MgTl₂SiTe₄ (I4̄2m) by AM05 => calculated min. direct gap 0.549 eV
CsRbH₂S₂ (Pm), +0.75% biaxial strain parallel to (100) by DFT-HSE06 => lattice constant a 4.749 Å, lattice parameter b 5.343 Å, cell length c 7.216 Å, theoretical density 2.627 g/cc, mean nearest-neighbor separation 1.968 Å, smallest first-neighbour distance of hydrogen 1.343 Å
palladium silver oxide (PdAgO₂) (Pmmm) by DFT-HSE06 (remark: without LO-TO splitting) => highest Γ-point phonon frequency 561 cm^-1
hafnium tin platinum selenide (Hf₂SnPtSe₈) (P3m1) by rVV10 => lowest zone-center optical phonon frequency (negative if imaginary) 14.71 cm^-1
In₃AlSb₃As (Pmm2) by PBEsol+D3 => ΔHf -0.11 eV per atom
ordered Cs₀.₅Li₂.₅Bi (P3m1) by DFT-HSE06 => calculated min. direct gap 0.311 eV
intermetallic SrYAl₄ (F4̄3m) by DFT-r2SCAN => volume 21.6 A^3/atom
calcium tin oxide (CaSnO₃) (Cmcm) by DFT-r2SCAN => lattice constant a 3.131 Å, lattice parameter b 10.38 Å, cell length c 7.547 Å, theoretical density 5.602 g/cc, mean nearest-neighbor separation 2.130 Å; vs measured: CaSnO3 (perovskite type, Pnma): density 5.572 g/cm³ (X-ray cell volume)